crystal, space group, system, functional, strain averaged over the two transverse directions [%]
Cs₂NaNbOF₅, "I4mm, tetragonal", -0.5% axial strain in the [110] direction, DFT-r2SCAN, 0.159